crystal; space group; system; theory; remark; surface energy [J/m2]; observed
monoclinic InGa2AlP4(010); Cm; 7.9 Å film; MACE-MPA-0 (machine-learned potential); -; 0.66; -
orthorhombic tantala(010); Cmmm; 6.6 Å film; r²SCAN; doubtful: it includes the strain energy of another functional's geometry; 0.87; -
monoclinic PbSiGe2(010); Cm; 6.3 Å film; DFT-LDA; doubtful: it includes the strain energy of another functional's geometry; 0.76; -
orthorhombic PbCaO2(100); Pmma; 9.8 Å film; GGA-PBE; -; 0.30; -
rhombohedral ordered GaTe0.5Se0.5(11-20); R-3m; 4.0 Å film; GGA-PBEsol; -; 0.32; -
trigonal CuZnO2(11-20); P3m1; 9.6 Å film; PBE+U; doubtful: it includes the strain energy of another functional's geometry; 0.91; -
rhombohedral dibarium nitride(10-11); R-3m; 6.7 Å film; AM05; -; 0.44; -
orthorhombic Ag2SO4; Fddd; (001) surface, 9.2 Å film; MACE-MPA-0 (machine-learned potential); -; 0.28; -
WC-type molybdenum monocarbide(11-20); -; 10.2 Å film; GGA-PBE; -; 3.30; -
orthorhombic SbVTe4(100); Pmn21; 3.6 Å film; GGA-PBE; doubtful: it includes the strain energy of another functional's geometry; 0.06; -
HfZrN; Pmn21; (100) surface, 8.1 Å film; PET-OMAD-S (machine-learned potential); -; 2.28; -
InGaN2; P3m1; (11-20) surface, 8.3 Å film; PET-MAD-S 1.6 (machine-learned potential); -; 1.42; -
zinc-blende InSb; F-43m; (110) surface, 7.0 Å film; DFT-LDA; doubtful: it includes the strain energy of another functional's geometry; 0.57; -
monoclinic Li3Al2GaO6(010); C2/m; 12.8 Å film; vdW-DF-C09; doubtful: it includes the strain energy of another functional's geometry; 2.52; -
wurtzite beryllium oxide(11-20); -; 13.5 Å film; GGA-PBEsol; -; 1.58; -
tetragonal GaAl2NP2(100); I-4m2; 3.7 Å film; GGA-PBE; -; 0.63; -
AlNbO4; Pbcn; (010) surface, 11.3 Å film; r²SCAN; -; 1.20; -
lithium fluoride(110); -; 15.6 Å film; GGA-PBEsol; -; 0.83; LiF (Fm-3m): surface energy 0.34 J/m² (experimental)
monoclinic ordered Sc0.6Al0.4N(100); C2/m; 3.5 Å film; PET-MAD-S 1.6 (machine-learned potential); -; 2.32; -
α-MoSi2; I4/mmm; (001) surface, 15.7 Å film; DFT-LDA; doubtful: it includes the strain energy of another functional's geometry; 2.62; -
B2 PdIn(110); -; 6.9 Å film; GGA-PBEsol; -; 0.97; -
tetragonal CoCu2Ti(110); P4mm; 8.6 Å film; r²SCAN; doubtful: it includes the strain energy of another functional's geometry; 1.64; -
Mg3P2; P-3m1; (0001) surface, 13.0 Å film; LAK; doubtful: it includes the strain energy of another functional's geometry; 0.71; -
trigonal MnFeTe2(10-10); P-3m1; 14.1 Å film; AM05; doubtful: it includes the strain energy of another functional's geometry; 0.73; -
tetragonal cupric oxide(101); P42/mmc; 7.6 Å film; GGA-PBE; -; 0.80; -
In2PAs; R3m; (11-20) surface, 6.4 Å film; PBE+D4; doubtful: it includes the strain energy of another functional's geometry; 0.74; -
monoclinic NbW2Si6(001); C2/m; 9.0 Å film; GGA-PBE; -; 2.51; -
cubic YPb3(111); Pm-3m; 14.1 Å film; DFT-LDA; doubtful: it includes the strain energy of another functional's geometry; 0.58; -
rutile GeO2; P42/mnm; (001) surface, 5.8 Å film; PBE+rVV10L; doubtful: it includes the strain energy of another functional's geometry; 1.23; -
Ni2CuZn; Fm-3m; (110) surface, 4.0 Å film; MACE-MPA-0 (machine-learned potential); -; 1.39; -
hcp aluminum(11-20); P63/mmc; 4.3 Å film; GGA-PBE; -; 0.95; Al (fcc, Fm-3m): mean surface energy 1.1 J/m²
wurtzite indium phosphide(10-10); P63mc; 7.2 Å film; GGA-PBEsol; -; 0.58; InP (F-43m): surface energy 0.86 J/m² ((110) face, fracture surface energy)